Simulation summary

Q: What does mTASK give for a Sb<sub>V</sub> center in Y<sub>2</sub>VO<sub>5</sub> (C2/c) (1 of 4 replaced)?
A: The M<sub>tot</sub> per cell is 2 μ_B and the largest on-site spin moment is 1.063 μ_B.